- AuAlS2 (C2): hybrid DFT (HSE06) (remark: doubtful: it includes the strain energy of another functional's geometry) formation energy -0.7 eV atom⁻¹
- Ba-Li-Mg compound BaLiMg2 (P4/mmm, no. 123): DFT (PBEsol) formation energy 0.1 eV atom⁻¹
- RbAuS (P-6m2): RPA@r2SCAN formation energy -0.7 eV atom⁻¹
- ordered K0.5Na0.5InIBr (P2/m, no. 10): DFT (PBEsol) formation energy -1.1 eV atom⁻¹